{"formula": "rhombohedral Ir₂Cu₂Pd", "sg": "#166", "xc": "HSE03", "theoretical band gap [eV]": 0.0}
{"formula": "NbMoNi4Si6", "sg": "Pm", "xc": "DFT-r2SCAN", "remark": "doubtful: the cell and its end members may not have kept one structure", "energy of mixing from MoNi2Si3 and NbNi2Si3 in the R3m structure [meV/atom]": -3.110}
{"formula": "rhombohedral Mg₂HfGeSe₆", "sg": "#146", "xc": "vdW-DF-cx", "volume [Å³/atom]": 24}
{"formula": "monoclinic Y₃LuGa₂B₂", "sg": "#8", "xc": "DFT-PBEsol", "transverse speed of sound in a polycrystal [km/s]": 2.993, "elastic Debye temperature [K]": 368.6}
{"formula": "tetragonal K₂NaLiS₂", "sg": "#115", "xc": "AK13", "remark": "doubtful", "mean electron mass [m_e]": 0.86}
{"formula": "trigonal Li₃InAg₂At₆", "sg": "#157", "xc": "DFT-r2SCAN", "density [g/cm³]": 5.454, "mean distance to the nearest neighbour [Å]": 2.931, "lattice constant a [Å]": 8.497, "lattice constant c [Å]": 7.846, "mean distance from the In site to its 4 nearest neighbours [Å]": 3.435}
{"formula": "chalcopyrite CuAlS₂", "sg": "#122", "xc": "GLLB-SC", "theoretical smallest direct gap [eV]": 3.864, "measured": "band gap = 3.5 eV (chalcopyrite, direct)"}
{"formula": "cubic AgNiP", "sg": "#216", "xc": "DFT-HSE06", "density of states within about 0.2 eV of the Fermi level [states/eV per atom]": 0.473, "mean Fermi velocity [10⁵ m/s]": 8.252}
{"formula": "monoclinic Li₄IrO₄", "sg": "#12", "xc": "DFT-PBEsol", "remark": "not the ground state; doubtful: the gap is so narrow that the bands may be inverted", "mean electron mass [m_e]": 1.46}
{"formula": "tetragonal Pt₃Cu", "sg": "#139", "case": "on the lattice of Co3Cu", "xc": "DFT-r2SCAN", "lowest optical phonon at the zone centre (negative if imaginary) [cm⁻¹]": 169.6}
{"formula": "MgTaCu2", "sg": "Fm-3m", "xc": "DFT-r2SCAN", "density [g/cm³]": 9.434, "mean distance to the nearest neighbour [Å]": 2.668, "lattice constant a [Å]": 6.162, "mean distance from the Cu site to its 8 nearest neighbours [Å]": 2.668}
{"formula": "orthorhombic Ta₃Mo₅", "sg": "#38", "xc": "DFT-PBEsol", "lowest optical phonon at the zone centre (negative if imaginary) [cm⁻¹]": 121.1, "electron-phonon coupling constant λ": 0.269, "electrons' mean free path at 300 K [nm]": 15.53}
{"formula": "Cu2Sn2AsBiSb2", "sg": "C2", "xc": "DFT (LDA)", "remark": "doubtful: it relaxed to a cell whose proportions differ from the given one's by over 8%", "density of states within about 0.2 eV of the Fermi level [states/eV per atom]": 0.414}
{"formula": "monoclinic Zn₂SnSeS₃", "sg": "#8", "xc": "DFT-r2SCAN", "volume [Å³/atom]": 23}
{"formula": "orthorhombic In₅As₂Sb₃", "sg": "#44", "case": "-4.5% biaxial strain in the (001) plane", "xc": "DFT (LDA)", "energy relative to the unstrained cell [meV/atom]": 30.05, "mean in-plane stress, positive in tension [GPa]": -3.584}
{"formula": "tetragonal Al₅P₄As", "sg": "#119", "xc": "DFT-HSE06", "theoretical band gap [eV]": 2.2}
{"formula": "monoclinic Al₂BiSbTe₄", "sg": "#10", "case": "at 3 GPa", "xc": "DFT-PBEsol", "density of states within about 0.2 eV of the Fermi level [states/eV per atom]": 0.427}
{"formula": "tetragonal NaLiTeO₄", "sg": "#82", "xc": "MACE-MPA-0 (machine-learned potential)", "remark": "doubtful: it relaxed to a cell whose proportions differ from the given one's by over 8%", "volume [Å³/atom]": 17}
{"formula": "monoclinic InAl₂", "sg": "#12", "xc": "SevenNet-l3i5 (machine-learned potential)", "volume [Å³/atom]": 20}
{"formula": "hexagonal CdSnS₂", "sg": "#186", "xc": "rVV10", "theoretical smallest direct gap [eV]": 1.299}
{"formula": "orthorhombic GaO", "sg": "#44", "case": "-0.5% uniaxial strain along [010]", "xc": "DFT-PBEsol", "volume [Å³/atom]": 15}
{"formula": "trigonal K₂AgIrCl₆", "sg": "#164", "case": "+0.5% uniaxial strain along [1-100]", "xc": "DFT-HSE06", "theoretical band gap [eV]": 3.5}
{"formula": "cubic NiSi₂", "sg": "#225", "case": "-1% biaxial strain in the (001) plane", "xc": "DFT-PBEsol", "remark": "without LO-TO splitting", "top optical phonon [cm-1]": 343}
{"formula": "tetragonal Rh₃Cu", "sg": "#123", "xc": "DFT-PBEsol", "density of states within about 0.2 eV of the Fermi level [states/eV per atom]": 1.023, "mean Fermi velocity [10⁵ m/s]": 3.849, "shear modulus (Hill average) [GPa]": 128.9, "Young's modulus (Hill average) [GPa]": 330.6, "elastic constant C11 [GPa]": 451.5, "elastic constant C12 [GPa]": 130.4}